{"formula": "single molybdenum atom adsorbed on the Si-terminated (112) facet of C11b-structured MoSi2", "case": "outermost atoms shifted to the lowest-energy configuration found without enlarging the as-cut cell", "xc": "r2SCAN + transition-state theory with r2SCAN vibrations", "remark": "this method missed its lab check on pure metals' adatoms; a lower path may exist; may depend on the cell's size; uses lower magnetic states in which it wasn't relaxed; this form of the face wouldn't be stable in equilibrium; may not be converged with the cell's size", "log10 of the surface mass-transport diffusivity δD (cm³/s) at 100 °C across [11-1], stoichiometric crystal": -60.5, "log10 of the surface mass-transport diffusivity δD (cm³/s) at 300 °C across [11-1], stoichiometric crystal": -42.2, "log10 of the surface mass-transport diffusivity δD (cm³/s) at 400 °C across [11-1], stoichiometric crystal": -37.1}